First-principles data

hexagonal Ru (ruthenium metal) (space group P63/mmc), solute element Sn at the (0001)-oriented free surface, Sn incorporated substitutionally in the Ru edge row of the close-packed B ledge (triangular riser), line density 1/(8.1 Å), unreconstructed (01-19) vicinal face, terraces of mean width 10.5 Å bounded alternately by A and B ledges by PBEsol => height relative to the unrelaxed step edge 0.22 Å, lateral offset from the unrelaxed step edge toward the lower terrace 0.06 Å, d_min(Sn-Ru) 2.78 Å
aqueous conversion of [In(C6H8N3O2)(H2O)3]²⁺ (octahedral, singlet, ligand bound by 1 amine N, 1 carboxyl O and 1 ring N, protonated at ring N) to [In(C6H10N3O2)(OH)2(H2O)3]²⁺ (octahedral, singlet, ligand bound by 1 carboxyl O, protonated at amine N and ring N ×2), balanced by liquid water; ligand, in any protonation state: L-histidinate by LC-ωPBE-D3(BJ)/SMD//B3LYP-D4 with no outer waters (remark: not checked against measurements) => Gibbs energy change under standard-state conditions at 25 °C 33.7 kJ/mol
a shorted capacitor of polar (Pca21) Hf0.5Zr0.5O2 (001) between Zr-ended ZrN(111) electrodes, 8 cation planes thick, ordered alloy, rock-salt ZrN strained to fit the film, abrupt single-domain model, polarization counted from cubic fluorite, planes counted from the interface that the polarization points away from by r2SCAN+rVV10 (remark: not checked against measurements; the electrode is strained by up to 6.7%) => plane-resolved DOS at E = E_F in cation plane no. 1 0.13 per eV per cation, plane-resolved DOS at E = E_F in cation plane no. 2 0.012 per eV per cation, plane-resolved DOS at E = E_F in cation plane no. 3 0.0013 per eV per cation, plane-resolved DOS at E = E_F in cation plane no. 4 0.0014 per eV per cation, plane-resolved DOS at E = E_F in cation plane no. 5 0.0074 per eV per cation, plane-resolved DOS at E = E_F in cation plane no. 6 0.069 per eV per cation
zinc-blende Si0.5Ge0.5, interstitial B atom (B_i), an ordered alloy, charge 0, spin 1/2, about Cs symmetry, nucleus: Ge with 1 B at 1.98 Å and 2 Si at 2.32 Å, with the most spin by HSE06 (remark: this charge is never the stable one) => spin density integrated over the atom's Voronoi cell 0.442 electrons, l = 0 projected spin population in the atom's PAW sphere 0.024 electrons, N_p↑ − N_p↓ in the atom's PAW sphere 0.209 electrons, d-projected spin magnetization within the atom's PAW sphere 0.001 electrons
gas-phase dissociation In(OMe)⁺ → In⁺ + OCH3 by ωB97M-V//ωB97X-D3(BJ) (remark: not checked against measurements) => dissociation energy D_0 0.86 eV
gas-phase atomization of MnBr to Mn + Br by PBE0-D3(BJ)//ωB97X-D3(BJ) (remark: not checked against measurements; includes a large, rough spin-orbit shift) => D_0 3.19 eV
hexagonal Pd2Si (palladium silicide) (space group P-62m), free-standing (0001) slab, 0.9 nm thick,, 5 atomic planes, Pd/Si termination top and bottom, bulk-truncated distance to the next Pd/Si layer 1.75 Å, 300 K, I ∥ [1-100] by PBEsol on rescaled r2SCAN geometries (remark: not checked against measurements) => width-normalized ballistic conductance at ΔE_F = -0.2 eV 4.35 G₀/nm, width-normalized ballistic conductance at ΔE_F = -0.1 eV 3.46 G₀/nm, width-normalized ballistic conductance at ΔE_F = +0.1 eV 4.28 G₀/nm, width-normalized ballistic conductance at ΔE_F = +0.2 eV 4.46 G₀/nm
orthorhombic Sc3P (space group Pnma), r²SCAN geometry, c < a < b setting by LAK => G/A (ballistic) across (001) 0.0888 ×10¹⁵ S/m², G/A (ballistic) across (100) 0.100 ×10¹⁵ S/m², G/A (ballistic) across (010) 0.150 ×10¹⁵ S/m², G/A (ballistic) across (110) 0.123 ×10¹⁵ S/m², G/A (ballistic) across (101) 0.0977 ×10¹⁵ S/m², G/A (ballistic) across (011) 0.118 ×10¹⁵ S/m²
Ir(acac)3 adsorbed on Si-terminated IrSi(011) (axes b < a < c), acac: acetylacetonate by rev-vdW-DF2 => zero-point energy change on adsorption (ΔZPE) 0 eV, net atoms-in-molecules (AIM) charge of the adsorbate -0.95 e, adsorption-induced work function change at a coverage of one adsorbate per 1.57 nm² -1.07 eV, highest adsorbate normal-mode frequency (harmonic approximation) 3106 cm⁻¹
gas-phase dissociation GeMeEt⁺ → GeMe⁺ + C2H5 by ωB97M-V//ωB97X-D3(BJ) (remark: not checked against measurements) => dissociation energy D_0 1.75 eV
water molecule taken up intact or as two OH groups by an amorphous oxide of indium, gallium and zinc in the atomic ratio 1:4:1, at a site beside a void where it rests at charge 0 as a whole molecule, with O bonded to In at 2.24 Å by HSE06 (remark: a learned potential made the glass; not checked against measurements, and a related check on crystals missed; one site in one model) => energy of the hydroxyl pair with respect to the undissociated molecule 0.03 eV
OH-terminated amorphous HfO2 (6.7 OH nm⁻²), reaction Hacac → acac* + H* (by O-H scission; Hacac = acetylacetone (enol)), lateral cell area 1.19 nm², under 10 Pa of gas by transition-state theory on r2SCAN+rVV10 (remark: this method missed its lab check on sticking probabilities; one patch of a glass that a learned potential made; the product can fall back, so it assumes a further step that takes 1 s; with estimated vibrations) => log10 of net reaction events per site per second at 150 °C, disregarding competing reactions -0.9, log10 of net reaction events per site per second at 250 °C, disregarding competing reactions -2.1, log10 of net reaction events per site per second at 350 °C, disregarding competing reactions -4.0, log10 of net reaction events per site per second at 450 °C, disregarding competing reactions -5.4
bare W(110), reaction Ru(tmm)(CO)3 → C7H5O3Ru* + H* (by C-H scission; Ru(tmm)(CO)3 = tricarbonyl(trimethylenemethane)ruthenium) at a full inhibitor layer of acetic acid (bound by AcOH → C2H3O2* + ½ H2; 7.4 per nm²), less one molecule per cell,, 1.48 nm² cell by r2SCAN+rVV10 (remark: not checked against measurements; a lower path may exist) => ΔE‡ relative to the separated reactants 2.72 eV, surface reaction barrier starting from the adsorbed state 3.06 eV, E_TS(inhibited) − E_TS(uninhibited), each at its best site 8.50 eV
Ge–H bond rupture by H2O attack on the Ge model cluster GeH2(GeH3)–H in liquid water, adduct-free direct route in pure H₂O, 3 explicit waters in addition to the reactants by ωB97M-V/C-PCM//B3LYP-D4 (remark: this method missed its lab check; the change with temperature is unreliable; ωB97M-V's barriers for Ge and SiGe are far above those from measured etch rates) => decadic logarithm of the Eyring–Polanyi rate per bond in s⁻¹ at 80 °C in neat water -18.1, decadic logarithm of the Eyring–Polanyi rate per bond in s⁻¹ at 160 °C in neat water -13.9
uncovered (111) face of rhodium, C atom (bonded to 3 C and Ru; C-C 1.45 to 1.51 Å, C-Ru 2.29 Å) of intact adsorbed Ru(EtCp)2, at a coverage of 1.01/nm² by r2SCAN+rVV10 (remark: partly dissociated, with a bond stretched by over 18%) => height relative to the topmost heavy atom of the surface before adsorption 3.0 Å
gas-phase silylation MoH2Cp2 + Si2H6 → MoH(SiH3)Cp2 + SiH4 by ωB97X-D3(BJ) => activation entropy ΔS‡ at 298 K and 1 bar for the singlet pathway from isolated reactants -157.0 J/(mol K), ZPVE term in the enthalpy barrier for the singlet channel with respect to infinitely separated reactants -0.1 kJ/mol
surface reaction Ta(CH3)3Cl2(ads) + SiH3(ads) → Ta(CH3)3Cl(ads) + SiH3Cl(ads) on Si-terminated TaSi2(10-12) by rev-vdW-DF2 (remark: this method missed its lab check; further bonds break past the saddle) => E_act vs. separately adsorbed reactants 1.39 eV
gas-phase fragmentation of the RhOBr2⁻ anion to RhBr2⁻ and atomic oxygen by ωB97M-V//ωB97X-D3(BJ) (remark: not checked against measurements; unsure, as CCSD(T) disagrees) => dissociation energy D_0 3.34 eV
TS1 structure on the aqueous-phase pathway for Ge–Sn scission of GeH3-SnH3 (a molecular model of GeSn) by the OH⁻ anion, 3 further explicit waters, etchant at 1 mol/L, direct path with no adduct; at this point: Ge-O forms and Ge-Sn breaks by ωB97M-V/SMD//B3LYP-D4 => Wiberg bond index of the Ge–Sn bond to the leaving group 0.77, charge of the central Ge in Knizia's intrinsic atomic orbital scheme 0.43 e, leaving-tin IAO charge 0.26 e, Wiberg bond index (WBI) for the incipient Ge–O bond 0.28
O interstitial in amorphous In-Ga-Zn-O (In:Ga:Zn = 5:1:6), at a site where it rests at charge 0 as a peroxide ion, with O bonded to Zn at 1.97 Å, Zn at 1.99 Å, and O bonded to In at 2.15 Å, In at 2.24 Å, Fermi level at the conduction band minimum, against ½O2 by r2SCAN (remark: a learned potential made the glass; not checked against measurements, and a related check on crystals missed; a single hole may be bound too weakly; one site in one model) => defect formation energy, q = -1 0.71 eV
HfO2/nitrided SiO2 on Si(001), O atom (bonded to 2 Si at 1.62 to 1.72 Å with an angle of 144°; 3.4 Å from the defect's centre; 1.2 Å into the amorphous SiO2 from the Si/SiO2 interface at the channel's lower face) at a Si dangling bond (backed by three Si) (charge -1; 0.2 Å into the Si from the Si/SiO2 interface at the channel's lower face) in a stack by r2SCAN ΔSCF on HSE06 geometries (remark: atoms' shifts narrowly missed their lab check; one small model of the interface) => O 1s XPS chemical shift from the mean line inside the amorphous SiO2 on the top face of the channel in the defect-free stack -0.72 eV
gaseous WCl5(NHMe)⁺, doublet, cation of: pentachloro(methylamido)tungsten by ωB97X-D3(BJ) (remark: the ion is at best metastable) => distance from the W centre to the nearest ligand Cl atom 2.191 Å, longest center-to-ligand W–Cl distance 2.254 Å, W–N separation 2.214 Å, θ_min(Cl–W–Cl) 89 °, maximum bond angle θ(Cl-W-Cl) 164 °, minimum Cl-W-N angle 81 °
zinc-blende GaP (space group F-43m), La on Ga's site, neutral by r2SCAN + T-matrix and Boltzmann transport (remark: this method missed its lab check; rough, as an atom is too loosely held to be harmonic) => defect concentration n_d that lowers κ_L by 10% at 300 K 1.7e+18 per cm³, defect concentration n_d that lowers κ_L by 50% at 300 K 2.3e+19 per cm³
triclinic ordered Hf0.5Zr0.5O2 (space group P-1), Cr-on-Hf substitution (Cr_Hf), chemically ordered alloy by r2SCAN => Cr local moment for q = 0 (PAW sphere) 1.93 Bohr magnetons, Cr local moment for q = -1 (PAW sphere) 2.65 Bohr magnetons, Cr local moment for q = -2 (PAW sphere) 3.29 Bohr magnetons